5-layer stack of MoS2 in AbA BcB CaC BcB CaC stacking, sites lettered from the bottom, anions in capitals / rev-vdW-DF2 with spin-orbit coupling (remark: not checked against measurements) / change in average atomic-site electrostatic potential from layer 1 to layer 2 (numbered from the bottom up) -52.8 mV / change in average atomic-site electrostatic potential from layer 2 to layer 3 (numbered from the bottom up) -61.2 mV / change in average atomic-site electrostatic potential from layer 3 to layer 4 (numbered from the bottom up) 59.9 mV / change in average atomic-site electrostatic potential from layer 4 to layer 5 (numbered from the bottom up) -69.9 mV
4-layer stack of BN in Ab Bc Cb Ba stacking, sites lettered from the bottom, anions in capitals / r²SCAN+rVV10 (remark: not checked against measurements) / change in average atomic-site electrostatic potential from layer 1 to layer 2 (numbered from the bottom up) 141.9 mV / interlayer electron transfer from layer 1 up to layer 2 -3.28 ×10¹² cm⁻² / change in average atomic-site electrostatic potential from layer 2 to layer 3 (numbered from the bottom up) 4.5 mV / interlayer electron transfer from layer 2 up to layer 3 0.02 ×10¹² cm⁻² / change in average atomic-site electrostatic potential from layer 3 to layer 4 (numbered from the bottom up) 91.3 mV / interlayer electron transfer from layer 3 up to layer 4 -2.96 ×10¹² cm⁻²
a 5-layer stack of WSe2 in AbA BcB AbA BcB CbC stacking, sites lettered from the bottom, anions in capitals / HSE06 on r²SCAN+rVV10 geometries (remark: not checked against measurements) / change in average atomic-site electrostatic potential from layer 1 to layer 2 (numbered from the bottom up) -36.0 mV / change in average atomic-site electrostatic potential from layer 2 to layer 3 (numbered from the bottom up) 44.0 mV / change in average atomic-site electrostatic potential from layer 3 to layer 4 (numbered from the bottom up) -44.7 mV / change in average atomic-site electrostatic potential from layer 4 to layer 5 (numbered from the bottom up) -8.2 mV
4-layer WS2 with AbA BaB AbA BaB stacking, sites lettered from the bottom, anions in capitals / DFT (LDA) (remark: not checked against measurements) / change in average atomic-site electrostatic potential from layer 1 to layer 2 (numbered from the bottom up) 11.8 mV / change in average atomic-site electrostatic potential from layer 2 to layer 3 (numbered from the bottom up) 0.0 mV / change in average atomic-site electrostatic potential from layer 3 to layer 4 (numbered from the bottom up) -11.8 mV